Computed values

Task: estimate the HSE06 ΔSCF on r²SCAN+rVV10 geometries result for a surface Hf atom (bonded to 4 O and 2 F, and to F of the adsorbate; 3.4 Å below the adsorbate-free surface's top heavy atom) beside intact adsorbed WF6 on amorphous HfO2 with 6.7 F per nm² (coverage 0.84 per nm²) (remark: its lab check passed, but had no case like this; one small patch, and a learned potential made the glass; the surface is metastable, as it has a lower form; its calibration, in a metal, may not carry over; a bond of the surface opens; less sure for a transition metal in a compound).
Answer: Hf 4f7/2 binding energy (referenced to the vacuum level of the adsorbate-free surface, calibrated to one measured line) 22.83 eV